[rev-vdW-DF2//r2SCAN+rVV10] SiOCH model surface of methylated a-SiO2 (2.8 Si-CH3/nm², 1.4 OH/nm²), reaction Ru(tmm)(CO)3 → Ru(tmm)(CO)2* + CO (Ru(tmm)(CO)3 = tricarbonyl(trimethylenemethane)ruthenium) at a full inhibitor layer of benzoic acid (bound by PhCOOH + OH* → C7H5O2* + H2O; 0.7 per nm²), in-plane cell area 1.45 nm² (remark: not checked against measurements; one patch of a glass that a learned potential made; the slab may have a lower form): transition-state energy (relative to the separated reactants) = 1.16 eV, activation barrier (from the adsorbed state) = 1.71 eV, shift of the transition-state energy by the inhibitor (inhibited less uninhibited surface, each at its best site) = -0.04 eV, reaction energy (from the separated reactants to the adsorbed products) = 0.83 eV, reaction energy (from the separated reactants to the separated products) = 1.15 eV